{"formula": "Ga3Al2P5", "sg": "Cm", "case": "(010) surface, 7.7 Å film", "xc": "HSE06@PBE", "calculated band gap [eV]": 2.0}
{"formula": "Ir2Si2TaZr(100)", "sg": "Pmn21, No. 31", "case": "7.7 Å thick layer", "xc": "DFT (PBEsol)", "mean nearest-neighbour distance [Å]": 2.453, "film thickness (nucleus to nucleus) [Å]": 6.297, "shortest interatomic distance d_min [Å]": 2.292}
{"formula": "ordered Na0.5Li0.5NbBr6", "sg": "Pc, No. 7", "case": "S_Br defect (site 4 of 12), 1 of 24 replaced", "xc": "PBE+D3(BJ)", "substitution energy [eV]": 1.9}
{"formula": "PtNiTe2", "sg": "R3m", "case": "neutral Ni vacancy, 28-atom cell, from the pure elements", "xc": "PBE+D3(BJ)", "ΔEf [eV]": 0.8}